Calculated properties

DFT-PBE run on MgHgZnTe3 (magnesium mercury zinc telluride) (Imm2), (100) slab, thickness t = 4.5 Å finished: ionization potential (IP) = 5.19 eV
DFT (LDA) run on SnGeSe2 (Pmc21), sheet, 3 layers (remark: doubtful) finished: ionization potential (IP) = 4.76 eV
DFT-PBEsol run on ZrSiC2 (R3m), (11-20) slab, thickness t = 6.6 Å finished: ionization potential (IP) = 3.66 eV
HSE06@PBE run on In2GaP3 (P3m1), (11-20) surface, 4.1 Å film finished: ionization potential (IP) = 5.87 eV